DFT results

compound & space group & system & functional & solution energy of Cd on the C site [eV] & C-site substitutional solution enthalpy of Cd at solute saturation [eV] & misfit volume of substitutional cadmium on the carbon sublattice [Å^3] \\
\hline
Zr$_6$C$_5$ & C2/m & single cadmium impurity atom & r2SCAN & 4.07 & 4.37 & 17.5 \\